First-principles data

Formula	System	Method	Remark	Average tilt of the tails away from the perpendicular to the surface [deg]
clean h-La2O3(0001) surface	ordered monolayer of the thiol C6H6S (R-SH → RS* + H*, R = phenyl, H* on a surface anion), coverage 2.99 molecules nm⁻², 2 per surface cell	rev-vdW-DF2	this kind of calculation missed its lab check; such tilts were far too large; includes a rearrangement of the surface	52.5
bare (10-10)-oriented AlN surface	ordered monolayer of the phosphonic acid C7H9O3P (R-PO(OH)2 → RPO3H* + H*, R = benzyl, H* on a surface anion), coverage 2.59 molecules nm⁻², 2 per surface cell	rev-vdW-DF2	this kind of calculation missed its lab check; such tilts were far too large; protons moved, so the layer isn't quite the equation's product	81.5
clean Pd(111) single-crystal surface	ordered monolayer of the phosphonic acid C8H19O3P (R-PO(OH)2 → RPO3H* + ½ H2, R = octyl), coverage 4.36 molecules nm⁻², 2 per surface cell	rev-vdW-DF2	this kind of calculation missed its lab check; r2SCAN+rVV10's magnetism here may be an artefact; such tilts were far too large	36
clean Re(0001) single-crystal surface	ordered monolayer of the phosphonic acid C4H11O3P (R-PO(OH)2 → RPO3H* + ½ H2, R = butyl), coverage 4.36 molecules nm⁻², 2 per surface cell	rev-vdW-DF2	this kind of calculation missed its lab check; such tilts were far too large	43